DFT results

Within rev-vdW-DF2, adsorbed CH3 on the ruthenium (0001) surface already bearing 1.9 methylcyclopentadienyl groups per square nanometer (1.59 nm² cell) is found to have a net Bader charge of the adsorbate of -0.33 e, a ΔΦ_ads of -0.08 eV and a largest harmonic frequency of the adsorbed species of 2868 cm^-1.